First-principles data

According to HSE12s, the (010) surface of Fe9Ge [C2/m] (6.0 Å film) has a computed VBM–CBM gap of 0.00 eV.

According to PBEsol, the neutral point defect v(Ti) in cubic Ti1 V3 [Fm-3m, no. 225] (32-atom simulation cell) has a mean density of states in a window of roughly ±0.4 eV centred on E_F of 1.618 states/eV per atom.

At the PBEsol level, hexagonal Bi2 Sn1 Zr6 [P-62m, no. 189] shows a C33 of 149.9 GPa, a C44 of 50.80 GPa, a Poisson's ratio (Hill) of 0.327, a longitudinal wave speed c_L in a polycrystal of 4.419 km s⁻¹, an aggregate shear-wave velocity V_S of 2.242 km s⁻¹ and a Debye temperature Θ_D from the average sound velocity of 263.1 K.

According to r²SCAN+D3(BJ)-ATM, the hexagonal B1 C1 Na1(11-20) surface [P6_3/mmc, no. 194] (thickness t = 8.4 Å) has a surface energy of 1.65 J/m2.

According to HSEsol, the cubic Al2 Rh1 Ru1(1 1 0) surface [Fm-3m, no. 225] (thickness t = 10.5 Å) (remark: doubtful: it includes the strain energy of another functional's geometry) has a surface energy of 2.69 J/m2.

At the r2SCAN level, the neutral point defect V(Ni) (site 3 of 3) in hexagonal Ni7 W1 [P-6m2, no. 187] (24-atom simulation cell) (remark: doubtful: the average over energy may be far from the value at the Fermi level itself, and can even change the other way) shows a mean density of states in a window of roughly ±0.4 eV centred on E_F of 1.235 states/eV per atom.

At the HSE06+D3(BJ) level, monoclinic Mo3 S9 Se1 W2 [Cm, no. 8] (remark: doubtful: it includes the strain energy of another functional's geometry) shows a heat of formation of -1.00 eV atom⁻¹.

According to PBEsol, tetragonal Ag1 Ba1 Pb6 [P4/mmm, no. 123] has a mean density of states in a window of roughly ±0.4 eV centred on E_F of 0.400 states/eV per atom.

At the r²SCAN+D4 level, the point defect Sb(Se) (site 2 of 2) in orthorhombic Cd1 Se1 Te1 Zn1 [I2_12_12_1, no. 24] (substituted fraction x = 1/8) (remark: doubtful) shows a substitution energy E_sub of 2.08 eV.

At the LDA level, the point defect Fe(Al) (next to 5 Al, 4 Ni and 4 Pt) in tetragonal Al3 Ni1 Pt1 Rh1 [P4mm, no. 99] (substituted fraction x = 1/12) shows a mean density of states in a window of roughly ±0.4 eV centred on E_F of 0.510 states/eV per atom, a DOS spin polarization near E_F of -25.45 %, a total spin moment m_s of the cell of 3.049 μ_B and a largest single-site spin moment (m_max) of 2.646 μ_B.

At the PBEsol level, monoclinic Al2 Ge1 La8 [C2/m, no. 12] shows a bulk modulus B_0 of 42 GPa.

According to HSE06, tetragonal C3 Cu2 K2 Si1 [I4mm, no. 107] has a computed VBM–CBM gap of 1.93 eV.